Au interstitial in a-Ni60Nb40, relaxed from the largest voids, site-averaged | r²SCAN (remark: not checked against measurements; a learned potential made the glass) | solution energy (against bulk Au): 0.86 eV | solution energy at the easiest hop's saddle (against bulk Au): 2.02 eV
trigonal tantalum hemicarbide [#164], point defect F_i, F absorbed from F2 gas into its preferred site, coordinated to 4 Ta | PBEsol on rescaled r2SCAN geometries (remark: not checked against measurements) | solution energy (without zero-point energy): -0.85 eV | solution energy (with zero-point energy from r2SCAN): -0.78 eV
Hf interstitial in a-Ru37Ta37N26, relaxed from the largest voids, site-averaged | RPBE on r2SCAN geometries (remark: not checked against measurements; a learned potential made the glass) | solution energy (against bulk Hf): -0.68 eV
cubic niobium [#229], point defect F_i, lowest-energy site, F coordinated by 6 Nb, F from HF with H2 released | r2SCAN+rVV10 on rescaled r2SCAN geometries (remark: not checked against measurements) | solution energy (without zero-point energy): 0.41 eV | solution energy (with zero-point energy from r2SCAN): 0.36 eV
interstitial Ag in a-C:H (36 at.% H), charge state +1, EF at midgap, averaged over the lowest-energy site of each cell | HSE06 on r2SCAN geometries (remark: not checked against measurements; the glass is a bond-switching model) | solution energy (against a free Ag atom): -0.03 eV
orthorhombic rhodium silicide [#62], point defect Re_Si, rich limits from the elemental reference phases or the onset of spontaneous vacancy formation, neglecting secondary compound phases | RPBE on r2SCAN geometries (remark: not checked against measurements) | solution energy (Rh-rich, Re from bulk Re): 2.42 eV | solution energy (Si-rich, Re from bulk Re): 4.00 eV
cubic OsAl [#221], point defect Ag_Os | PBEsol on r2SCAN geometries (remark: not checked against measurements) | solution energy (against bulk Ag and bulk Os): 0.36 eV
tetragonal Nb4N3 [#139], point defect Ti_Nb, energetically preferred site among the inequivalent ones | r²SCAN (remark: not checked against measurements) | solution energy (against bulk Ti and bulk Nb): -1.22 eV
Ti interstitial in a-Ru50Ti50, relaxed from the largest voids, site-averaged | PBEsol on r2SCAN geometries (remark: not checked against measurements; a learned potential made the glass) | solution energy (against bulk Ti): -0.53 eV | solution energy at the easiest hop's saddle (against bulk Ti): 0.87 eV
hexagonal niobium disilicide [#180], point defect Mo_Nb | optB86b-vdW on r2SCAN geometries (remark: not checked against measurements) | solution energy (against bulk Mo and bulk Nb): 0.40 eV
cubic trimolybdenum silicide [#223], point defect Ga_i | r²SCAN (remark: not checked against measurements) | solution energy (against bulk Ga): 6.24 eV
an extra Rh atom in hydrogenated amorphous carbon (a-C:H) with 36% H, charge -1, Fermi level at mid-gap, mean over cells' lowest sites | r2SCAN+rVV10 on r2SCAN geometries (remark: not checked against measurements; the glass is a bond-switching model; the glass settled further in some cells) | solution energy (against bulk Rh): 2.14 eV | solution energy (against a free Rh atom): -3.64 eV
Sn interstitial in a-HfO2, charge state +1, EF at midgap, averaged over the lowest-energy site of each cell | r²SCAN (remark: not checked against measurements; a learned potential made the glass; an electronic state is unsure; the glass settled further in some cells) | solution energy (against bulk Sn): 1.57 eV | solution energy (against a free Sn atom): -1.56 eV
Si36O75H6 model of amorphous SiO2 with a 1:6 OH-to-Si ratio, one NO molecule, at the minimum-energy site of one simulation cell, centre 3.14 Å from the closest atom of the guest-free glass, closest contact N···O = 2.90 Å | r2SCAN+rVV10 (remark: not checked against measurements; the glass is a bond-switching model; the search can miss sites where the gas takes an electron or reacts) | solution energy (from the free gas, negative if bound): -0.36 eV | zero-point correction to the solution energy: 0.03 eV
cubic tungsten [#223], vacancy-trapped bromine, Br in V_W at the preferred W site, CN = 10 W, vacancy cost included, Br from Br2(g) | PBEsol on rescaled r2SCAN geometries (remark: not checked against measurements) | solution energy (without zero-point energy): 4.37 eV | solution energy (with zero-point energy from r2SCAN): 4.39 eV
tetragonal TiAlN2 [#141], S bound to the Al vacancy, S–N coordination 2, one Ti shifted from its own site onto the Al sublattice, vacancy formation included, S supplied by H2S giving off H2, removed Al referenced to the element | PBEsol on rescaled r2SCAN geometries (remark: not checked against measurements) | solution energy (without zero-point energy): 6.21 eV | solution energy (with zero-point energy from r2SCAN): 6.15 eV
zirconium interstitial in hydrogenated silicon nitride glass (SiN:H), 20 at.% hydrogen, charge state +2, EF at midgap, averaged over the lowest-energy site of each cell | DD-PBE0 on r2SCAN geometries (remark: not checked against measurements; the glass is a bond-switching model) | solution energy (against a free Zr atom): -5.66 eV
NiSi [Pnma], Be on Ni's site, rich limits set by the pure elements or spontaneous vacancies, ignoring other compounds | optB86b-vdW on r2SCAN geometries (remark: not checked against measurements) | solution energy (Ni-rich, Be from bulk Be): 1.90 eV | solution energy (Si-rich, Be from bulk Be): 0.92 eV
orthorhombic iridium monosilicide [#62], point defect Cu_Si, rich limits from the elemental reference phases or the onset of spontaneous vacancy formation, neglecting secondary compound phases | optB86b-vdW on r2SCAN geometries (remark: not checked against measurements) | solution energy (Ir-rich, Cu from bulk Cu): 1.23 eV | solution energy (Si-rich, Cu from bulk Cu): 2.52 eV
an extra Rh atom in amorphous Na2Si2O5, charge -1, Fermi level at mid-gap, mean over cells' lowest sites | r2SCAN+rVV10 on r2SCAN geometries (remark: not checked against measurements; a learned potential made the glass) | solution energy (against bulk Rh): 3.92 eV | solution energy (against a free Rh atom): -1.87 eV
interstitial Bi in porous organosilicate glass (SiCOH) (methyl:Si ratio 2:3), charge state +1, EF at midgap, averaged over the lowest-energy site of each cell | HSE06 on r2SCAN geometries (remark: not checked against measurements; the glass is a bond-switching model) | solution energy (against a free Bi atom): 0.51 eV
cubic ruthenium monosilicide [#221], point defect Cu_i | optB86b-vdW on r2SCAN geometries (remark: not checked against measurements) | solution energy (against bulk Cu): 5.91 eV
Ti5Si3 [P63/mcm], Br trapped at a vacancy of Si, Br next to 9 Ti and 2 Si, including the vacancy's formation, Br taken from HBr with release of H2, removed Si referred to the pure element | r²SCAN (remark: not checked against measurements) | solution energy (without zero-point energy): 2.39 eV | solution energy (with zero-point energy): 2.40 eV
hexagonal Ti2AlC [#194], P bound to the Al vacancy, P neighbouring 6 Ti and 6 Al, vacancy creation included, P from PH3 precursor giving off H2, Al removed to its elemental phase | r2SCAN+rVV10 on rescaled r2SCAN geometries (remark: not checked against measurements) | solution energy (without zero-point energy): -0.95 eV | solution energy (with zero-point energy from r2SCAN): -1.16 eV
cubic platinum dialuminide [#225], point defect Mn_Pt, rich limits from the elemental reference phases or the onset of spontaneous vacancy formation, neglecting secondary compound phases | PBEsol on r2SCAN geometries (remark: not checked against measurements) | solution energy (Pt-rich, Mn from bulk Mn): 3.37 eV | solution energy (Al-rich, Mn from bulk Mn): 0.78 eV
tetragonal niobium trialuminide [#139], point defect Ag_Al, lowest of the nonequivalent sites, elemental-reference or zero-vacancy-energy bounds for the rich limits, equilibrium with other compounds disregarded | optB86b-vdW on r2SCAN geometries (remark: not checked against measurements) | solution energy (Nb-rich, Ag from bulk Ag): 0.37 eV | solution energy (Al-rich, Ag from bulk Ag): 0.93 eV
cubic ScAl [#221], point defect Si_Sc, rich limits from the elemental reference phases or the onset of spontaneous vacancy formation, neglecting secondary compound phases | r²SCAN (remark: not checked against measurements; may not be converged with the cell's size) | solution energy (Sc-rich, Si from bulk Si): 1.62 eV | solution energy (Al-rich, Si from bulk Si): 0.64 eV
cubic tantalum carbide [#225], point defect Na_i | r²SCAN (remark: not checked against measurements) | solution energy (against bulk Na): 10.95 eV
extra silver atom in CH2-bridged organosilicate glass (SiCOH) with a CH2 bridge fraction of 0.25, charge state -1, EF at midgap, averaged over the lowest-energy site of each cell | DD-PBE0 on r2SCAN geometries (remark: not checked against measurements; the glass is a bond-switching model) | solution energy (against a free Ag atom): 1.41 eV
cubic nickel disilicide [#225], point defect Li_Si | r²SCAN (remark: not checked against measurements; may not be converged with the cell's size) | solution energy (against bulk Li and bulk Si): -1.22 eV
hexagonal tantalum nitride [#189], point defect In_i | optB86b-vdW on r2SCAN geometries (remark: not checked against measurements; may not be converged with the cell's size; it pushes an atom of N off its site) | solution energy (against bulk In): 11.47 eV
hexagonal tantalum diboride [#191], point defect Pt_i | PBEsol on r2SCAN geometries (remark: not checked against measurements; it pushes an atom of B off its site) | solution energy (against bulk Pt): 6.69 eV